Calculations on Ba2Ag2TeSe2 (C2/m) with r2SCAN+rVV10 yield a hole mass (along b) of 0.29 m_e, a hole mass (along a) of 0.65 m_e and a hole mass (normal to the ab plane) of 20 m_e.

With DFT (r2SCAN), we obtain for TiMoP (P-62m) a colour CIELAB (L*) of 81, a colour CIELAB (a*) of 1, a colour CIELAB (b*) of 3 and a colour CIELAB (C*) of 3.

Calculations on RbK2CeCl6 (P2_1/c) with r2SCAN+U yield an energy above hull of 34 meV/atom and a density of 2.52 g/cm³.

Calculations on NaCdCl3 (R-3) with hybrid DFT (HSE06) yield a calculated band gap of 5.25 eV.

With r2SCAN+rVV10, we obtain for C12H10MgO5S (C2/c) an electron mass within layers of 2.8 m_e, an electron density of states mass of 4.7 m_e, an effective density of conduction states at 300 K of 2.6e+20 per cm³, a distance to the next conduction band of 0.03 eV, a hole mass of 3.4 m_e and a hole mass within layers of 2.8 m_e.

With DFT (r2SCAN), we obtain for MgTi2FeIr2Ga2 (P-4m2) a mean Bader charge (Mg) of 1.57 e, a mean Bader charge (Ti) of 1.34 e, a mean Bader charge (Fe) of 0.03 e, a mean Bader charge (Ir) of -2.15 e and a mean Bader charge (Ga) of 0.00 e.

Calculations on SrIrSi (Cmce) with DFT (r2SCAN) yield a calculated band gap of 0.00 eV.

Calculations on tau-Zr2Co21B6 with DFT (r2SCAN) yield a field gradient Vzz (Zr) of 0.00 ×10²¹ V/m², a field gradient Vzz (B) of 0.31 ×10²¹ V/m², a field gradient's asymmetry (B) of 0.00, a quadrupole coupling size (B) of 0.304 MHz and a highest NQR line (B) of 0.152 MHz.

Calculations on ZrTiSbP (P-6m2) with DFT (r2SCAN) yield a nearest neighbours (Ti–P) of 2.47 Å, a nearest neighbours (Zr–P) of 2.60 Å, a nearest neighbours (Ti–Sb) of 2.84 Å and a nearest neighbours (Zr–Sb) of 2.94 Å.

With r2SCAN+rVV10, we obtain for NaTlUS3 (P2_1/m) a states at the Fermi level per eV per atom of its element (Tl 6s) of 0.002, a states at the Fermi level per eV per atom of its element (Tl 6p) of 0.017, a states at the Fermi level per eV per atom of its element (U 6d) of 0.11, a states at the Fermi level per eV per atom of its element (U 5f) of 1.64 and a states at the Fermi level per eV per atom of its element (S 3p) of 0.039.

With DFT (r2SCAN), we obtain for barium monoferrite (BaFe2S4) a gap slope with pressure of -16.9 meV/GPa, a calculated gap slope with log volume of 0.52 eV, a calculated least direct gap slope with log volume of 1.44 eV, a log moment slope with log volume of 0.38 and a hydrostatic bulk modulus of 30.6 GPa.

With DFT (r2SCAN), we obtain for Na2SeO4 (Fddd) a hole mass (along c) of 4.4 m_e, a hole mass (along b) of 6.1 m_e and a hole mass (along a) of 14 m_e.